Computed values

| compound | symmetry | system | functional | calculated E_gap [eV] | experimental value |
|---|---|---|---|---|---|
| monoclinic MoSe6W | C2/m | - | GAM | 0.00 | - |
| monoclinic Br3ClHgNa2 | Cm | - | HSE | 3.24 | - |
| cubic AgCu5 | F-43m | - | WC | 0.00 | - |
| monoclinic CuInMgS3 | Cm | - | GW (G0W0 from HSE06) | 1.61 | - |
| trigonal AlN3Sc2 | P-3m1 | -1.5% biaxial strain in the (0001) plane, other dimensions held | GW (G0W0 from HSE06) | 1.66 | - |
| monoclinic Cd4SSe2Te | Pc | - | HSE | 1.59 | - |
| Mg2Cd3S5 | Imm2 | +2% biaxial strain in the (100) plane | r²SCAN | 2.01 | - |
| wurtzite CdS | P63mc | -2% uniaxial strain along [11-20] | HSE | 1.93 | unstrained CdS (hexagonal, P63mc): band gap = 2.42 eV |
| Cs2SeF2Cl4 | I4/mmm | +1.5% uniaxial strain along [110] | DD-RSH-CAM | 4.92 | - |
| cubic GaN | - | +2.4% biaxial strain in the (110) plane | HSE | 2.61 | unstrained GaN (zincblende, F-43m): band gap = 3.3 eV (0 K) |
| trigonal Al2MgO6Sn | P-3m1 | on the lattice of MgGa2SnO6 | r²SCAN+rVV10 | 0.46 | - |
| hexagonal In2LiPtTi2 | P-6m2 | on the lattice of Ti2PtPdIn2 | GGA-PBEsol | 0.00 | - |
| orthorhombic AlGa3NP3 | Pmm2 | - | LDA | 0.71 | - |
| monoclinic Br4Cl2HfK2 | C2/m | - | HSE | 4.42 | - |
| orthorhombic AlCuNi | Cmcm | - | HSE | 0.00 | - |
| Nb3MoCo2 | Fmm2 | - | r²SCAN | 0.00 | - |
| tetragonal Co2Sc3Zn | P4/mmm | - | HISS | 0.00 | - |
| ScRuIn | I4mm | - | revPBE0 | 1.40 | - |
| orthorhombic Ge2SiSn | Pmn21 | - | AM05 | 0.00 | - |
| tetragonal GeSi6Sn | P-42m | +2.4% biaxial strain in the (001) plane, other dimensions held | TASK | 0.67 | - |
| HgPb2ZnTe4 | C2/m | on the lattice of HgSn2ZnTe4 | HSE | 0.00 | - |
| tetragonal AlGaMg6 | P4/mmm | - | optB88-vdW | 0.00 | - |
| SiGe2P4 | Fd-3m | - | optB86b-vdW | 0.00 | - |
| trigonal AlGa2P2Sb | P3m1 | at 6 GPa | HSEsol | 0.61 | - |